Computed values

Within rev-vdW-DF2, an adlayer of atomic P on Si-terminated Mo5Si3(110) (1.01 nm² cell) is found to have a work function (15.9 per nm²) of 4.81 eV, a mean Bader charge per adsorbate (15.9 per nm²) of -0.24 e, a work function (16.9 per nm²) of 4.70 eV, a mean Bader charge per adsorbate (16.9 per nm²) of -0.20 e, a work function (17.9 per nm²) of 4.63 eV and a mean Bader charge per adsorbate (17.9 per nm²) of -0.21 e.